Calculated properties

According to BEEF-vdW, a substitutional Li impurity at the Mn site (next to 4 Co and 4 Mn) in Mn2CoAl in F-43m (substituted fraction x = 1/16) (remark: doubtful) has a substitution energy of -0.15 eV.
According to SevenNet-l3i5 (machine-learned potential), Co3Ni in R-3m has a bulk modulus of 166 GPa.
At the HSE06 level, a (100)-oriented surface of KLiS in P4/nmm (film thickness 12.8 Å) shows a surface energy of 0.43 J/m2.
According to HSE06, a substitutional F impurity at the O site (site 4 of 7) in Y3TaO7 in P-1 (substituted fraction x = 1/28) has a calculated widest gap near the Fermi level of 3.422 eV, a calculated gap between filled and empty levels of 1.659 eV, a net spin moment of the cell of 1 μB and a largest spin moment on one atom of 0.199 μB.
According to r2SCAN+SOC, a (100)-oriented surface of SnHg3S4 in I-42m (film thickness 12.0 Å) (remark: doubtful: it includes the strain energy of another functional's geometry) has a surface energy of 0.16 J/m2.
At the PBEsol level, a (010)-oriented surface of α-RhBi2 (film thickness 6.8 Å) shows a surface energy of 0.85 J/m2.
According to HSE06, Li substituting for Au (site 6 of 7) in Pd2Au7CuSn6 in Pm (1 in 14) has a density of states within about 0.4 eV of the Fermi level of 0.291 states/eV per atom.
At the r²SCAN level, Hf2ZrNi4Si4 in Immm shows an elastic Debye temperature of 516.7 K.
At the PBEsol level, a (001)-oriented surface of indium(II) bromide (InBr2) in Pnna (film thickness 10.3 Å) shows a calculated smallest direct gap of 2.257 eV.
At the vdW-DF-C09 level, VTa2Si2 in P4/mbm (remark: doubtful: it includes the strain energy of another functional's geometry) shows a formation energy of -0.55 eV/atom.
According to rev-vdW-DF2, Sb4S3Te3 in Cm (remark: doubtful: the gap is so narrow that the bands may be inverted) has a hole mass (harmonic mean over directions) of 0.453 m_e.
As measured, ZnO (P63mc) has an electron affinity of 4.5 eV. According to HLE16, a (001)-oriented surface of zinc monoxide (ZnO) in Pnma (film thickness 5.2 Å) has an electron affinity of 3.43 eV.
According to rVV10, Y4ZrSi3 in P-31m has a density of states within about 0.4 eV of the Fermi level of 0.781 states/eV per atom.
According to MACE-MPA-0 (machine-learned potential), ScNbFeGe2 in C2/m has an elastic Debye temperature of 392.3 K.
At the r²SCAN level, Zr4Zn3Al in P4/mmm shows a lattice constant a of 3.124 Å and a lattice constant c of 15.21 Å.
At the N12 level, eulytine (bismuth orthosilicate) (remark: doubtful: it includes the strain energy of another functional's geometry) shows a formation energy of -2.11 eV/atom.
According to HSE06, a (001)-oriented surface of NiPS in P21/c (film thickness 10.9 Å) (remark: doubtful: it includes the strain energy of another functional's geometry) has a surface energy of 0.25 J/m2.
According to HSE06, a neutral vanadium-on-Ir antisite defect in V6IrGa in Pm-3 (relative to the pure elements, supercell of 32 atoms) (remark: doubtful: it includes the strain energy of another functional's geometry) has a formation energy of 2.25 eV.
According to PBEsol, a (110)-oriented surface of TiV5 in C2/m (film thickness 7.3 Å) has a surface energy of 2.65 J/m2.
At the rVV10 level, a sheet of Fe2NiTe2 in Ibam (1 layer) shows a density of states within about 0.2 eV of the Fermi level of 0.905 states/eV per atom, a spin polarisation near the Fermi level of -39.81 % and a largest spin moment on one atom of 2.401 μB.
At the r²SCAN level, LaZnAsN in R3m shows a formation energy of -0.88 eV/atom.
At the LDA level, a substitutional K impurity at the Y site in M-yttrium orthotantalate (substituted fraction x = 1/8) (remark: doubtful: it includes the strain energy of another functional's geometry) shows a substitution energy of 10.77 eV.
At the PBEsol level, LaYSc2O8 in Cm shows an electron effective mass of 1.61 m_e.
At the r²SCAN level, a neutral Sn vacancy (site 4 of 5) in Au4AgCu2Sn5 in P3m1 (36-atom supercell) (remark: doubtful) shows a density of states within about 0.4 eV of the Fermi level of 0.358 states/eV per atom.